{"formula": "Fe3Ce4B6", "sg": "No. 166", "case": "V_{Fe}⁰ (6-fold site), 52-atom cell, from the pure elements", "xc": "r2SCAN meta-GGA", "remark": "doubtful: it includes the strain energy of another functional's geometry", "E_form [eV]": 2.16}